Within hybrid DFT (HSE06), the (0001) surface of AlFe₂ (P3̄m1) (t_film = 5.1 Å) is found to have a computed VBM–CBM gap of 0.00 eV.